r2SCAN+rVV10 predicts that HgZn2AsI3 (Pmm2) has a ΔHf of -0.41 eV atom⁻¹.
r2SCAN+rVV10 gives AgMg2ScSe4 (Cmmm, No. 65) a theoretical band gap of 1.57 eV.
r2SCAN+rVV10 gives the (012) face of Re2PS4I2 (P-1, No. 2) a surface energy σ of 0.36 J m-2.
rVV10 gives InGe2Te4 (R-3m, No. 166) a magnetic moment per atom of 0.00 μ_B/atom.